r²SCAN gives BaHfAs₂O₈ (space group C2/m) a single-crystal elastic constant C44 of 42.9 GPa, a single-crystal elastic constant C55 of 31.7 GPa, a single-crystal elastic constant C66 of 34.0 GPa, a single-crystal elastic constant C15 of -14.8 GPa, a single-crystal elastic constant C25 of -18.0 GPa and a single-crystal elastic constant C35 of -12.4 GPa.

r²SCAN predicts that NaSrCrH₆ (sodium strontium chromium hydride) (space group F4̄3m) has a maximum spin moment within an atomic sphere of 2.04 μ_B.

r²SCAN gives intermetallic Ca₅Rh₁₂Ga₇ (space group R3̄m) an optical reflectivity R at 450 nm of 57 %, an optical reflectivity R at 550 nm of 64 %, an optical reflectivity R at 633 nm of 61 % and an optical reflectivity R at 650 nm of 61 %.

r²SCAN + SOC predicts that C₁₆H₁₃BN₂ (space group P2₁) has a spin splitting ΔEVB of 0.00 meV and a spin-splitting energy ΔE (CB) of 0.00 meV.

r²SCAN gives intermetallic Fe₄NiPd₃ (space group C2/m) a DOS at EF of 0.67 per eV per atom.

r²SCAN gives brannerite-type magnesium metavanadate a single-crystal elastic constant C11 of 118 GPa, a single-crystal elastic constant C12 of 85.5 GPa, a single-crystal elastic constant C13 of 22.8 GPa, a single-crystal elastic constant C22 of 211 GPa, a single-crystal elastic constant C23 of 76.2 GPa and a single-crystal elastic constant C33 of 85.6 GPa.

r²SCAN predicts that intermetallic Sc₂Pt (space group Pnma) has a ⟨q_Bader⟩(Sc) of 1.50 e and a ⟨q_Bader⟩(Pt) of -3.00 e.

r²SCAN gives intermetallic Ru₂FeGa (space group P4/mmm) a DOS at EF of 0.77 per eV per atom.

r²SCAN+rVV10 predicts that C10H10BaO8S2 (space group C2/c) has an average Bader volume of Ba of 24.0 Å^3, an average Bader volume of H of 4.3 Å^3, an average Bader volume of C of 10.7 Å^3, an average Bader volume of O of 16.7 Å^3 and an average Bader volume of S of 5.0 Å^3.

r²SCAN+U+rVV10 gives CoCl₂·6H₂O (space group C2/m) an antiferromagnetic-to-paramagnetic transition temperature of 3.5 K, a molecular-field ordering temperature of 5.7 K, a paramagnetic Curie temperature θp of -5.9 K, a total magnon bandwidth W_mag of 1.0 meV, a speed of the fastest magnons of 0.80 km/s and a spin-wave velocity along the slowest direction of 0.19 km/s. Experiment gives it a Néel temperature of 2.29 K (calorimetry) and a Curie-Weiss temperature of -2 K.

r²SCAN+rVV10 predicts that C₁₂H₁₄BrNO₂ (space group P2₁) has an average electron effective mass of 26.00 m_e.

r²SCAN gives Sc₄CO₂N (space group I4/mmm) (remark: metallic, and in good metals electrons carry most of the heat) an electronic thermal conductivity from the Wiedemann–Franz law at 300 K of 49 W m⁻¹ K⁻¹, a ratio of bulk modulus to shear modulus of 1.28, a longitudinal sound velocity of 9.60 km/s, a shear wave velocity of 5.94 km/s, an average elastic wave velocity vm of 6.55 km/s, a Debye temperature of 864 K and a minimum lattice thermal conductivity κ_min of 2.3 W m⁻¹ K⁻¹.

r²SCAN gives LaCoAuGe2 (space group I-4m2) a first-neighbor distance r(Ge–Ge) of 2.53 angstrom, a minimum Au–Ge interatomic distance of 2.54 angstrom, a minimum Co–Ge interatomic distance of 2.54 angstrom and a minimum La–Ge interatomic distance of 3.28 angstrom.

r²SCAN shifted to the HSE06 gap predicts that SrZn₂P₂ (strontium zinc phosphide) (space group I4/mmm) has a static index of refraction (electronic only) of 3.15, an ε∞ of 9.91, a real refractive index (589 nm) of 3.51, a Δn (long-wavelength limit) of 0.068, an optical birefringence at 589 nm of 0.295 and a direct absorption onset at α = 1 μm⁻¹ of 1.54 eV.

r²SCAN+U gives MgMnV₅O₁₂ (magnesium manganese vanadium oxide) (space group P1) an average Bader volume of Mg of 5.1 Å^3, an average Bader volume of Mn of 10.6 Å^3, an average Bader volume of V of 7.9 Å^3 and an average Bader volume of O of 14.9 Å^3.

r²SCAN predicts that intermetallic SrPt₃Au₉ (space group C2/m) has a volume of 18.8 Å³ per atom.

r²SCAN+U+rVV10 predicts that AgCu₅Cl₁₂ (silver copper chloride) (space group P1̄) has an average spin moment ms per Ag site including the moments it induces of 1 μ_B.

r²SCAN predicts that intermetallic YPd₂Ga₄ (space group Pnma) has an electric field gradient (EFG) Vzz at yttrium nuclei of 3.10 ×10²¹ V/m² and an asymmetry parameter of the electric field gradient at Y of 0.82.

r²SCAN gives Sc₃Zr₃NiTe₂ (scandium zirconium nickel telluride) (space group P6̄2m) an electric field gradient (EFG) Vzz at scandium nuclei of -2.62 ×10²¹ V/m², an asymmetry parameter of the electric field gradient at Sc of 0.02, a magnitude of the Sc quadrupole coupling constant of 14.0 MHz, a highest Sc NQR frequency of 2.99 MHz, an electric field gradient (EFG) Vzz at zirconium nuclei of -5.18 ×10²¹ V/m² and an asymmetry parameter of the electric field gradient at Zr of 0.91.

r²SCAN predicts that intermetallic Co₂ZnGa (space group I4/mmm) has a ⟨q_Bader⟩(Co) of -0.20 e, a ⟨q_Bader⟩(Zn) of 0.20 e and a ⟨q_Bader⟩(Ga) of 0.21 e.

r²SCAN predicts that CuGaSeS (space group I212121) has a density of states effective mass for electrons of 0.13 m_e, an electron effective density of states (Nc) at 300 K of 1.2e+18 per cm³, a splitting between the lowest and second-lowest conduction bands of 1.31 eV, a hole mass of 0.79 m_e, an effective hole mass for density of states calculations of 0.90 m_e and an effective density of states in the valence band at 300 K of 2.1e+19 per cm³.

r²SCAN predicts that intermetallic PdPt₆Cu (space group Fm3̄m) has an optical reflectivity R at 450 nm of 70 %, an optical reflectivity R at 550 nm of 76 %, an optical reflectivity R at 633 nm of 77 % and an optical reflectivity R at 650 nm of 77 %.

r²SCAN gives BaMnRhAs2 (space group I-4m2) a net magnetization of 0.00 μB per atom.

r²SCAN gives Rb₂SiF₆ (rubidium hexafluorosilicate) (space group P6₃mc) a volume of 15.6 Å³ per atom.

HSE06 predicts that YbZn₂As₂ (ytterbium zinc arsenide) (space group P3̄m1) has a calculated minimum direct band gap of 0.86 eV, a calculated band gap in the presence of spin-orbit coupling of 0.53 eV and a calculated spin-orbit-corrected direct band-gap energy of 0.77 eV.

r²SCAN gives Zn₃MnSe₄ (zinc manganese selenide) (space group I4̄2m) an average electron effective mass of 0.19 m_e.

r²SCAN predicts that intermetallic Y₄Ni₄In (space group C2/m) has a formation energy from the elements of -0.41 eV/atom.

r²SCAN gives intermetallic Pd₃Pt₂Zn₃ (space group Immm) a DOS at EF with SOC of 0.36 per eV per atom.

r²SCAN+U predicts that K2CuCl2F2 (space group Cmce) has an average Bader volume of K of 19.0 Å^3, an average Bader volume of Cu of 10.0 Å^3, an average Bader volume of Cl of 32.2 Å^3 and an average Bader volume of F of 13.9 Å^3.

r²SCAN+rVV10 predicts that chalcopyrite lithium gallium telluride has an average Bader volume of Li of 4.0 Å^3, an average Bader volume of Ga of 17.9 Å^3 and an average Bader volume of Te of 48.0 Å^3.

r²SCAN predicts that YRuF₆ (yttrium ruthenium fluoride) (space group C2/m) has a paramagnetic Curie temperature θp of -4.4 K.

r²SCAN gives intermetallic Ti₅Bi₂ (space group C2/m) an average Bader volume of Ti of 15.1 Å^3 and an average Bader volume of Bi of 28.8 Å^3.